CH2OH adsorbed on Ru(10-15) precovered with 1.8 (Cp) per nm², 1.69 nm² cell by rev-vdW-DF2 (remark: this method missed its lab check on clean surfaces; the clean surface's cell may differ in width) -> weakening of adsorption relative to the clean surface (positive if weaker) 0.35 eV
(CH3)3CNH2 adsorbed on Mo(110) precovered with 1.1 PhMe per nm², 1.75 nm² cell by RPBE//rev-vdW-DF2 (remark: the same calculation in rev-vdW-DF2 missed its lab check on clean surfaces; the clean surface's cell may differ in width) -> weakening of adsorption relative to the clean surface (positive if weaker) 0.20 eV
Ir(MeCp)(cod) adsorbed on Ir(111) precovered with 7.4 O per nm², 1.61 nm² cell, cod: 1,5-cyclooctadiene by RPBE//rev-vdW-DF2 (remark: the same calculation in rev-vdW-DF2 missed its lab check on clean surfaces; includes a transfer of charge that depends on the cell, and is probably overstated; it binds differently on the clean surface) -> weakening of adsorption relative to the clean surface (positive if weaker) -0.25 eV